First-principles data

PBEsol on r²SCAN+rVV10 geometries run on T-phase (P42/nmc) ZrO2 (110) film with 6 layers of metal ions and vacuum on both sides, 2 adsorbed H2O per face per 26 Å² surface unit cell, indices based on a 3.6 × 3.6 × 5.2 Å unit cell (remark: not checked against measurements; sensitive to the arrangement of H) finished: abs. face-to-face vacuum-level offset = 0.01 eV